Computed values

According to HSE06, Pb4ZnSe5 in R-3m has a formation energy of -0.57 eV per atom.
At the EAM (force field) level, ZrTaCoNi3 in Cm, #8 (Cm-ordered, unlike-pair fraction 42%) shows a transverse speed of sound in a polycrystal of 2.514 km/s and an elastic Debye temperature of 355.1 K.